DFT results

the gas-phase dissociative ionization e⁻ + ZrOI → ZrO + I⁺ + 2 e⁻
functional: r²SCAN-D4//ωB97X-D3(BJ)
remark: not checked against measurements; includes a large, rough spin-orbit shift; a ground state's spin is unsure
thermochemical threshold at 0 K: 13.91 eV

H interstitial in amorphous In-Ga-Zn-O (In:Ga:Zn = 2:1:1), number of atoms: 171, sample index: 7
functional: HSE
remark: a learned potential made the glass; the activation energy is too high, to judge by measurements
long-range diffusion barrier relative to the most stable site, q = +1: 1.25 eV

PO adsorbed on the Ru (0001) facet
functional: RPBE//rev-vdW-DF2
remark: the same calculation in rev-vdW-DF2 missed its lab check
E_form (ref. H2O(g), PH3(g), H2(g)): -1.51 eV

isolated Ir⁰–Au⁰ atom pair, Φ = V/V_C, with V_C the bare-nucleus Coulomb repulsion, lowest electronic state found
functional: scalar-relativistic r²SCAN
remark: not checked against measurements; lacks spin-orbit coupling, which matters here
screening function of the repulsive pair potential at 1.2 Å: 0.00178
screening function of the repulsive pair potential at 1.3 Å: 0.00123
screening function of the repulsive pair potential at 1.4 Å: 0.000831
screening function of the repulsive pair potential at 1.5 Å: 0.000551
screening function of the repulsive pair potential at 1.6 Å: 0.000354
screening function of the repulsive pair potential at 1.8 Å: 0.000121

amorphous SiO2 with 4.1 OH per nm², reaction O-[C3H9Si]* + MoOCl4 → O-MoOCl3* + [C3H9Si]Cl at a full inhibitor layer of (dimethylamino)trimethylsilane (bound by SiMe3(NMe2) + H* → SiC3H9* + C2H7N; 2.8 per nm²), less one molecule per cell,, 1.45 nm² cell
functional: rev-vdW-DF2//r²SCAN+rVV10
remark: not checked against measurements; from a constrained structure, not a true saddle; one patch of a glass that a learned potential made; the slab has a lower form
saddle-point energy relative to the isolated reactants: 1.49 eV
activation barrier relative to the adsorbed state: 2.03 eV

AlN(10-10) with 1 ML of OH on Al and 1 ML of H on N (1 ML = one per top-layer atom of that element), N atom (in C6H18HfN3; bonded to 2 C and Hf; one of 3 alike) of the adsorbed product of the step O-H* + Hf(NMe2)4 → O-Hf(NMe2)3* + HNMe2, 1.08 nm⁻² coverage
functional: PBEsol ΔSCF on r²SCAN+rVV10 geometries
remark: not checked against measurements; the surface is metastable, as it has a lower form; the product may have lower forms
N 1s core-electron binding energy shift (ΔCEBE) relative to N coordinated by 2 C and one Hf in the free TDMAH molecule: -1.15 eV

NO adsorbed on bare RuAl(110), coverage 1.00 per nm², intact
functional: r²SCAN+rVV10
remark: this method missed its lab check; at best metastable, as a reacted form is lower in r2SCAN+rVV10
E_ads (negative for stable adsorption): -2.84 eV

HfN in Fm-3m, interstitial Ru
functional: optB86b-vdW on r²SCAN geometries
remark: not checked against measurements; it pushes an atom of N off its site
E_sol(Ru) vs. bulk Ru: 9.28 eV